Reacted HCl (split into Cl (on Hf) and H (on O)) on fluorinated monoclinic HfO2(001), with 7.6 bridging F per nm² (coverage 0.95 per nm²) was studied in r2SCAN on r2SCAN+rVV10 geometries (remark: one of several forms of this termination; the surface is metastable, as it has a lower form; other products may be lower), where its adsorption-induced vacuum level shift ΔE_vac (relative to the surface without adsorbate) equals 0.24 eV.
Within HSE06 ΔSCF on r2SCAN geometries, a Zn atom (neighbours O at 1.95, 1.96, 2.02 and 2.05 Å; nearest metal Zn at 3.10 Å) in amorphous In-Zn mixed oxide with a molar In-to-Zn ratio of 5:1 (defect-free, quenched sample 7) (remark: not checked against measurements; a learned potential made the glass) is found to have a Zn 2p core-level binding energy shift relative to the Zn average in the defect-free film of 0.01 eV.
Within HSE06 ΔSCF on r2SCAN+rVV10 geometries, a surface O atom (bonded to H and Zn; accepting an H bond from O; 0.6 Å above the adsorbate-free surface's top heavy atom) beside the adsorbed product of the step O-SnMe3* + H2O → O-SnMe2(OH)* + CH4 (earlier: SnMe4 binds at O-H and loses Me as CH4) on hydroxyl-terminated wurtzite ZnO(0001) with bridging OH at a surface density of 5.6 nm⁻² (coverage 0.92 per nm²) (remark: its lab check passed, but had no case like this; the slab has an unscreened polarization field; the slab's own field lowers the top's lines by roughly 0.2 eV against the substrate's; the product may have lower forms) is found to have an E_B(O 1s) (adsorbate-free surface E_vac = 0, calibrated to one experimental line) of 534.07 eV and an O 1s chemical shift referenced to the substrate's own O 1s line of 0.95 eV.
gaseous Co(OMe)2 (name: dimethoxocobalt) was studied in binary-encounter-Bethe (BEB) theory on G0W0 levels//ωB97X-D3(BJ) (remark: not checked against measurements), where its σ_max (total electron-impact ionization) equals 13.5 Å² and its electron energy E_max at peak ionization cross section equals 90 eV.
Sr-doped monoclinic ZrO2 (P21/c) with Sr on 6.25% of cation sites and charge-compensating vacancies on 3.12% of O sites (clamped to the polar phase's (001) plane at 0% biaxial strain, in its own lowest orientation, one quasi-random Zr30Sr2O62 cell) was studied in LDA (remark: not checked against measurements), where its total energy relative to the ferroelectric orthorhombic (Pca2_1) film equals 3.2 meV per formula unit.
the reaction NH3* → NH2* + H* on Rh(111) precovered with 1.3 hfac per nm² (1.57 nm² cell, hfac: hexafluoroacetylacetonate) was studied in harmonic transition-state theory on rev-vdW-DF2 (remark: this method missed its lab check on clean surfaces' barriers; any barrier to entering the layer is left out), where its base-10 logarithm of the reaction probability per incident gas molecule at 300 °C, if not blocked by the layer equals -3.5.
Zn2SnO4 (P4122) with 6.25% of the Zn sites occupied by Ga (1.5×10²¹ cm⁻³) (periodic array of neutral dopants, site beside 6 O, at the undoped r2SCAN lattice, site symmetry 2, no spin-orbit coupling) was studied in HSE06 on r2SCAN geometries (remark: not checked against measurements), where its theoretical band gap E_g of the undoped host equals 3.226 eV.
An O atom (bonded to 1 In and 3 Zn; to 1 In and 2 Zn without the defect; 2.55 Å from the defect) at an O vacancy holding one H (charge -1; as H on metal; the missing O was bonded to 1 In, 1 Ga and 2 Zn; nearest metals Zn at 1.5 Å, Ga at 1.7 Å, Zn at 2.0 Å, In at 2.6 Å and Ga at 3.5 Å) in amorphous In-Ga-Zn oxide (In:Ga:Zn = 1:3:6) was studied in LAK on r2SCAN geometries (remark: such values missed their lab check; a learned potential made the glass; metals trap two of the electrons, and in HSE06 such forms are almost never as stable as charge +1), where its ¹⁷O NMR quadrupolar coupling parameter C_Q equals 4.20 MHz.
Zn2SnO4 (P4122) with 12.5% of the Zn sites occupied by W (3.1×10²¹ cm⁻³) (periodic array of neutral dopants, site beside 6 O, at the undoped r2SCAN lattice, site symmetry 2, no spin-orbit coupling) was studied in TASK on r2SCAN geometries (remark: the same calculation in HSE06 missed its lab check), where its c-axis optical effective mass of the undoped host at the same electron density in the rigid-band approximation equals 0.599 m₀ and its free-carrier optical mass for light polarized perpendicular to c (rigid-band host, equal electron concentration) equals 0.630 m₀.
A mercury substitutional in Ge (germanium) (at the measured lattice, charge 0, spin 1, about C3v symmetry, nucleus: Hg with 4 Ge at 2.50 to 2.57 Å, part of the defect and with the most spin) was studied in r2SCAN on HSE06 geometries (remark: the ground state is unsure; probably depends on the cell's size; sensitive to the k-mesh; rough, as it's sensitive to the k-mesh; the isotropic part lacks core polarization), where its Fermi contact hyperfine coupling of ¹⁹⁹Hg equals -343 MHz and its anisotropic ¹⁹⁹Hg hyperfine constant b (A∥ = a + 2b) equals -51.8 MHz.
Within G0W0@ωB97X-D3(BJ)//ωB97X-D3(BJ), gaseous Zn(acac)2 (name: bis(acetylacetonato)zinc) (remark: not checked against measurements) is found to have a negative of the energy of occupied level 8 relative to vacuum, counted from the highest, degenerate levels grouped of 13.4 eV, a negative of the energy of occupied level 9 relative to vacuum, counted from the highest, degenerate levels grouped of 13.5 eV, a negative of the energy of occupied level 10 relative to vacuum, counted from the highest, degenerate levels grouped of 14.1 eV, a negative of the energy of occupied level 11 relative to vacuum, counted from the highest, degenerate levels grouped of 14.3 eV, a negative of the energy of occupied level 12 relative to vacuum, counted from the highest, degenerate levels grouped of 14.5 eV and a negative of the energy of occupied level 13 relative to vacuum, counted from the highest, degenerate levels grouped of 14.9 eV.
Within HSE06+D3(BJ)//r2SCAN+rVV10, a single H adatom on bare α-quartz SiO2(0001), closed by siloxane bridges (remark: not checked against measurements) is found to have an adsorption energy relative to the free atom (negative = bound) of -0.034 eV.
The reaction I* + H* → HI(g) (recombinative desorption) at the two atoms of one dimer (Ge-I and Sn-H) on otherwise Cl-covered Ge(001)-2×1 (2.56 nm² cell) was studied in rev-vdW-DF2//r2SCAN+rVV10 (remark: not checked against measurements), where its reaction energy to the separated products equals 1.38 eV, its reaction energy with products still adsorbed equals 0.66 eV and its desorption energy E_des (gaseous product) equals 0.72 eV.
Within HSE06, V_Al near the SiO2/Al0.25Ga0.75N interface on the polar faces of Al0.25Ga0.75N (5.8 Å into the Al0.25Ga0.75N from interface 1, the metal face, (0001), of Al0.25Ga0.75N against SiO2, at a site bonded to 4 N) (remark: one site in one model; the defect moves or rebonds away from this site; not converged with the cell's size; an unsure charge correction; this method missed its lab check) is found to have a defect level above the Al0.25Ga0.75N VBM for a change of charge from +4 to +3 with atoms frozen in the initial-state geometry of 1.04 eV, an ionic relaxation energy in charge state +3 after a vertical transition from charge state +4 of 0.73 eV, a defect level above the Al0.25Ga0.75N VBM for a change of charge from +3 to +4 with atoms frozen in the initial-state geometry of -0.44 eV, an ionic relaxation energy in charge state +4 after a vertical transition from charge state +3 of 0.75 eV and a ΔQ between the relaxed geometries of charge states +4 and +3 of 2.2 amu^½ Å.
Within r2SCAN on HSE06 geometries, the calcium-hafnium pair (Ca_Ga–Hf_Ga) in beta-gallium sesquioxide (space group C2/m) (charge +1, spin 1/2, on the Ga site with 6 O at a mean 2.00 Å and the Ga site with 6 O at a mean 2.00 Å, about C1 symmetry, nucleus: O with 2 Ga at 1.91 to 2.07 Å and 1 Ca at 2.29 Å, with the most spin) (remark: in a test radical the isotropic part was over 25% off the all-electron value) is found to have a ¹⁷O hyperfine coupling (A_xx + A_yy + A_zz)/3 of -90.8 MHz and a ¹⁷O anisotropic HFCC A_aniso (A∥ = A_iso + 2A_aniso) of -106 MHz.
a tantalum adatom on molybdenum (100) was studied in PBEsol (remark: the same calculation in r2SCAN+rVV10 missed its lab check on metal adatoms), where its adsorption energy relative to the free atom (negative = bound) equals -8.918 eV.
SiBrCl3* ⟶ SiBrCl2* + Cl* on the Si-terminated ZrSi2(021) surface (c < a < b) was studied in RPBE//rev-vdW-DF2 (remark: DFT didn't follow the whole path; the reactant is unbound in this method, so this means little), where its activation energy from the adsorbed reactant equals 0.62 eV.
Within r2SCAN+rVV10, a C atom (bonded to H, 2 C and Ru, and to Zr of the surface) of intact adsorbed Ru(EtCp)2 on hydroxylated monoclinic ZrO2(-111) surface (4.5 bridging OH/nm²) (coverage 0.75 per nm²) is found to have an internuclear distance of the carbon-hydrogen bond of 1.08 Å, a minimum bond distance r_min(C–C) of 1.43 Å, a longest C–C bond of 1.44 Å, an internuclear distance of the carbon-ruthenium bond of 2.17 Å, a bond length between adsorbate C and surface Zr of 2.89 Å and a vertical distance above the highest heavy atom of the adsorbate-free surface of 1.2 Å.
Be dissolved in NbN (niobium(III) nitride) (space group P-6m2) (rich limits set by the pure elements or spontaneous vacancies, ignoring other compounds) was studied in RPBE on r2SCAN geometries (remark: not checked against measurements), where its Nb-rich equilibrium activation enthalpy of interstitial diffusion, with its most stable site as the zero of energy equals 4.56 eV and its N-rich equilibrium activation enthalpy of interstitial diffusion, with its most stable site as the zero of energy equals 5.44 eV.
A nitrogen atom occupying an oxygen lattice site in zircon-type hafnium(IV) silicate (net spin 1 μB at charge +4 and 2 μB at charge +3) was studied in HSE06 (remark: it has rearranged away from the named sites; the same atoms are lower as another defect; one charge is never the lowest (negative U); the spin is unsure), where its ε(4+/3+) − E_v equals 2.87 eV and its E_c − ε(4+/3+) equals 4.37 eV.
Within r2SCAN+rVV10, antipolar o-Hf0.5Zr0.5O2 (Pbca) with 3.12% anion-site N doping compensated by V_O on 1.56% of O sites (clamped to the polar phase's (001) plane at 0% biaxial strain, in its own lowest orientation, one quasi-random Hf16Zr16O61N2 cell) (remark: not checked against measurements) is found to have a total energy relative to the ferroelectric orthorhombic (Pca2_1) film of -11.8 meV per formula unit.
Within optB88-vdW//rev-vdW-DF2, the reaction H2O* → OH* + H* on Ru/Si-terminated CsCl-type RuSi(110) precovered with 13.4 O per nm² (0.97 nm² cell) (remark: the same calculation in rev-vdW-DF2 missed its lab check on clean surfaces' barriers; the surface itself rearranges; the layer has a lower arrangement that the search missed; the layer rearranges into a higher form than its reference, and a lower one may exist; may include a further rebuilding of the surface) is found to have an activation energy from the adsorbed reactant of 1.11 eV.
Within transition-state theory with Eckart tunneling on PW6B95-D3(BJ)//ωB97X-D3(BJ), the gas-phase protolysis SiHF(CH3)2 + HF → SiHF2CH3 + CH4 (remark: the same calculation in ωB97M-V missed its lab check on rates) is found to have a log10(k_∞/cm³ molecule⁻¹ s⁻¹) at 100 °C of -30.3, a log10(k_∞/cm³ molecule⁻¹ s⁻¹) at 200 °C of -26.7, a log10(k_∞/cm³ molecule⁻¹ s⁻¹) at 300 °C of -24.4 and a log10(k_∞/cm³ molecule⁻¹ s⁻¹) at 400 °C of -22.7.
interstitial H in amorphous In2O3 (in cells of 150 atoms) (150-atom sample no. 1) was studied in DD-PBE0 + transition-state theory with r2SCAN prefactors (remark: a learned potential made the glass; the activation energy is too high, to judge by measurements on In-Ga-Zn oxides), where its common logarithm of the defect's diffusion coefficient in cm² s⁻¹, charge state +1, 100 °C equals -17.7, its common logarithm of the defect's diffusion coefficient in cm² s⁻¹, charge state +1, 200 °C equals -14.2, its common logarithm of the defect's diffusion coefficient in cm² s⁻¹, charge state +1, 300 °C equals -12.0 and its common logarithm of the defect's diffusion coefficient in cm² s⁻¹, charge state +1, 400 °C equals -10.4.